Calculated properties

## Zr$_{3}$N$_{4}$ (#166), neutral zirconium vacancy ($\mathrm{V_{Zr}}$) (6-fold site), 28-atom cell
r2SCAN results
average outward movement of the atoms coordinating the defect site: 0.231 Å
displacement d$_{max}$ of the most displaced host atom: 0.231 Å

## PdPtCa$_{2}$ (#225), (110)-oriented surface, 7.3 Å film
BEEF-vdW results
calculated energy gap: 0.0 eV

## Al$_{2}$In$_{2}$AsSb$_{3}$ (#8), tellurium incorporated on the arsenic sublattice ($\mathrm{Te_{As}}$) (next to 3 Al and 1 In), 1 in 6
r2SCAN+D3(BJ)-ATM results
remark: doubtful
total magnetization of the cell: 0.333 μB
maximum site-projected spin moment: 0.036 μB

## CdPb$_{4}$S$_{3}$Se$_{2}$ (#160)
PBEsol results
lowest zone-centre optic mode frequency (negative when imaginary): 34.95 cm-1